With r²SCAN, we obtain for OsMnSr<sub>2</sub>O<sub>6</sub> (space group C2/m) a calculated density of 7.13 g/cc, an E<sub>hull</sub> (compound itself excluded from the hull) of 12 meV/atom, an E<sub>coh</sub> of 5.52 eV atom⁻¹ and a total DOS at the Fermi energy of 0.10 per eV per atom.
With r²SCAN, we obtain for La2MnFeSi4 (space group Amm2) (remark: the magnetic order is undecided) a max. atomic moment of 3.30 μB, a spontaneous magnetization of 0.44 T, an abs(P(E<sub>F</sub>)) of 19 % and an energetic preference for ferromagnetism over the lowest-lying alternative ordering of 0.0 meV per magnetic atom.
With r2SCAN+rVV10, we obtain for WTaSe (space group P4/nmm) a calculated density of 13.38 g/cc, an E<sub>hull</sub> (compound itself excluded from the hull) of 198 meV/atom, an E<sub>coh</sub> of 6.82 eV atom⁻¹ and a total DOS at the Fermi energy of 0.53 per eV per atom.
With r²SCAN, we obtain for CoAl2 (space group I4/mmm) a max. atomic moment of 1.10 μB, a spontaneous magnetization of 0.30 T, an abs(P(E<sub>F</sub>)) of 1 % and an energetic preference for ferromagnetism over the lowest-lying alternative ordering of 16.5 meV per magnetic atom.
Calculations on half-Heusler LiMgBi (space group F-43m) with HSEsol yield a theoretical smallest direct band-gap energy E<sub>g</sub>,dir of 1.13 eV, a calculated density of 5.25 g/cc and an E<sub>hull</sub> (compound itself excluded from the hull) of -66 meV/atom. Experiment gives it a band gap of 0.4 eV (antifluorite type).
With r2SCAN+rVV10, we obtain for TlKCs<sub>2</sub>Cl<sub>6</sub> (space group Fm-3m) a calculated density of 3.62 g/cc, an E<sub>hull</sub> (compound itself excluded from the hull) of 13 meV/atom and an E<sub>coh</sub> of 3.11 eV atom⁻¹.
Calculations on HgSrSiS<sub>4</sub> (space group I-4) with r2SCAN+rVV10 yield a V/N of 23.5 Å³/atom.
Calculations on IrNi<sub>3</sub>Eu<sub>2</sub> (space group P6<sub>3</sub>/mmc) with PBEsol with Hubbard-I f levels yield a theoretical E<sub>g</sub> in the Hubbard-I limit (zero or 4f-level-limited) of 0.0 eV.
With r2SCAN+rVV10, we obtain for ReVCl<sub>6</sub> (space group R3) a max. atomic moment of 2.23 μB, a spontaneous magnetization of 0.00 T and an energetic preference for ferromagnetism over the lowest-lying alternative ordering of -123.4 meV per magnetic atom.
Calculations on spinel VCo<sub>2</sub>O<sub>4</sub> with r2SCAN+rVV10 yield a theoretical band-gap energy of 0.00 eV.
With the learned potential PET-MAD, at its own relaxed structure and not DFT's, we obtain for SrB<sub>6</sub>O<sub>10</sub> (strontium hexaborate) (space group P1) a volume V from ML-potential-only geometry optimization of 7.97 Å³/atom, an E<sub>form</sub> (relaxed and evaluated with an ML potential) of -2.667 eV atom⁻¹ and a ML-potential energy above competing phases at the potential's own optimised structure of 88 meV/atom.
With r²SCAN, we obtain for SnCoTh (space group P-62m) a calculated density of 10.80 g/cc, an E<sub>hull</sub> (compound itself excluded from the hull) of -7 meV/atom, an E<sub>coh</sub> of 5.08 eV atom⁻¹ and a total DOS at the Fermi energy of 0.27 per eV per atom.